crystal  symmetry  functional  remark  energy of mixing from RbKNa2Se2 and RbKNa2S2 in the P4mm structure [meV/atom]
RbKNa2SeS  #44  optB88-vdW  doubtful: it includes the strain energy of another functional's geometry  5.110